Simulation summary

Formula  Symmetry  Case  Method  Remark  Result
PdAuCu3  #15  -  EAM (force field)  without LO-TO splitting  top zone-centre optical mode 221 cm^-1
InScN2  P3m1  -  DFT (LDA)  doubtful  harmonic average of the effective mass of holes over crystal directions 0.899 m_0
Cs2NaCoC6N6  Fm-3m  +1.2% biaxial strain in the (001) plane  MACE-MPA-0 (machine-learned potential)  -  total energy per atom referenced to zero strain 0.927 meV per atom; avg. in-plane stress (+ = tension) 0.575 GPa
Hg2MgTe3  #139  -  r2SCAN+D3(BJ)  -  E_f -0.36 eV atom⁻¹